First-principles data

## AgInGeO4 in I-4, (100)-oriented surface, thickness t = 10.8 Å
LDA results
ionization potential: 7.25 eV

## Pb3Sn2S4Se in I4mm, (100)-oriented surface, thickness t = 6.2 Å
HSE06 results
remark: doubtful: the cells may differ in a second way, such as a distortion that only some of them made, so their differences needn't come from the stated change
ionization potential: 4.45 eV

## BeZn2STe2 in P63mc, (10-10) surface, 6.9 Å film
SOGGA results
ionization potential: 4.95 eV

## Pt5Se7Te3 in Cm, sheet, 1 layer
HSE06+D3(BJ) results
remark: doubtful: this k-mesh is coarse for a metal
ionization potential: 5.85 eV

## MgBeZnTe3 in P3m1, (11-20)-oriented surface, thickness t = 6.4 Å
HSE06 results
ionization potential: 5.96 eV

## CsBi2F7, slab model of the (100) surface, ~7 Å thick, indexed on the ordered crystal's axes
MS1 results
ionization potential: 6.59 eV

## LiH2N, nanosheet
v2-sregTM results
ionization potential: 4.51 eV

## rubidium(I) oxide in R-3m, (11-20)-oriented surface, thickness t = 6.3 Å
HSE06 results
remark: doubtful: the cells may differ in a second way, such as a distortion that only some of them made, so their differences needn't come from the stated change
ionization potential: 2.46 eV

## W2S2SeTe in Cm, nanosheet, 2-layer stack
HSE06+D3 results
remark: doubtful
ionization potential: 6.20 eV

## CaZnTeO5 in C2/c, (010)-oriented surface, thickness t = 9.2 Å
r²SCAN results
ionization potential: 6.42 eV

## ScInS3 in Cmc2_1, nanosheet, thickness 1 layer
r2SCAN+rVV10 results
ionization potential: 6.85 eV

## HfZrS2Se2, nanosheet
PBEsol results
ionization potential: 5.77 eV

## Rb2NaLaF6 in I4/m, (100) surface, 12.7 Å film
PBEsol results
ionization potential: 6.39 eV

## InAl3BAs5 in R3m, (11-20) surface, 5.9 Å film
r2SCAN+D3(BJ)-ATM results
ionization potential: 4.84 eV

## SrAuBi in F-43m, (110) surface, 12.5 Å film
HSEsol results
remark: doubtful: this k-mesh is coarse for a metal
ionization potential: 3.77 eV

## W2S3Te in C2/m, sheet, 2 layers
HSE12s results
ionization potential: 4.65 eV

## rubidium hexafluorohafnate(IV) in P-3m1, (11-20)-oriented surface, thickness t = 9.1 Å
LDA results
ionization potential: 8.18 eV

## Hg2SeTe in Pmn2_1, (110)-oriented surface, thickness t = 8.0 Å
mBEEF results
ionization potential: 5.87 eV

## GaAlAsSb in Pmm2, (100)-oriented surface, thickness t = 18.8 Å
PBEsol results
ionization potential: 4.69 eV

## Cd3ZnS4 in R3m, (11-20)-oriented surface, thickness t = 4.0 Å
BEEF-vdW results
ionization potential: 6.30 eV

## At2Br, I substituting for Br in a sheet, 1 in 12
HSE06 results
remark: doubtful: it relaxed to a cell whose proportions differ from the given one's by over 8%
ionization potential: 6.72 eV

## barium metatitanate in C2/c, (001)-oriented surface, thickness t = 8.9 Å
PBEsol results
ionization potential: 5.63 eV

## Ba2OsH6 in Fm-3m, (111)-oriented surface, thickness t = 13.8 Å
OFR2 results
ionization potential: 2.55 eV

## BaAg2SiSe2Te2 in C2, (100) surface, 7.3 Å film
vdW-DF-cx results
ionization potential: 5.28 eV